DFT results

Mg-doped, O-deficient tetragonal Hf0.5Zr0.5O2 (P42/nmc) with Mg on 3.12% of cation sites and compensating vacancies on 1.56% of O sites, epitaxially strained to the (111) plane of the polar phase at +2% biaxial strain, in its own lowest-energy orientation, single Zr16Hf15MgO63 SQS | r2SCAN+rVV10 (remark: the tetragonal cell is distorted, and is tetragonal only on average) | mean atomic charge of Mg from Bader analysis: 1.77 e | mean atomic charge of Hf from Bader analysis: 2.73 e | mean atomic charge of Zr from Bader analysis: 2.69 e | mean atomic charge of O from Bader analysis: -1.36 e
HfO2 (polar orthorhombic Pca2₁) doped with Mg on 3.12% of the cation sublattice and charge-balanced by vacancies on 1.56% of O sites, epitaxially strained to the (111) plane of the polar phase at -3% biaxial strain, in its own lowest-energy orientation, single Hf31MgO63 SQS | r2SCAN+rVV10 | mean atomic charge of Mg from Bader analysis: 1.76 e | mean atomic charge of Hf from Bader analysis: 2.72 e | mean atomic charge of O from Bader analysis: -1.37 e
Hf0.5Zr0.5O2 (polar orthorhombic Pca2₁) doped with Mg on 6.25% of the cation sublattice and charge-balanced by vacancies on 3.12% of O sites, (001) thin film under 0% biaxial strain, one quasirandom Hf15Zr15Mg2O62 supercell | r2SCAN+rVV10 | mean atomic charge of Mg from Bader analysis: 1.77 e | mean atomic charge of Hf from Bader analysis: 2.72 e | mean atomic charge of Zr from Bader analysis: 2.69 e | mean atomic charge of O from Bader analysis: -1.37 e
Mg-doped m-ZrO2 (P21/c), 3.12 cat% Mg, with 1.56% compensating O vacancies, epitaxially strained to the (001) plane of the polar phase at -2% biaxial strain, in its own lowest-energy orientation, single Zr31MgO63 SQS | r2SCAN+rVV10 | mean atomic charge of Mg from Bader analysis: 1.76 e | mean atomic charge of Zr from Bader analysis: 2.67 e | mean atomic charge of O from Bader analysis: -1.34 e
tetragonal (P42/nmc) ZrO2 with Mg on 6.25% of the cation sites and compensating vacancies on 3.12% of the O sites, clamped to the polar phase's (001) plane at -2% biaxial strain, in its own lowest orientation, one quasi-random Zr30Mg2O62 cell | r2SCAN+rVV10 | mean atomic charge of Mg from Bader analysis: 1.77 e | mean atomic charge of Zr from Bader analysis: 2.69 e | mean atomic charge of O from Bader analysis: -1.36 e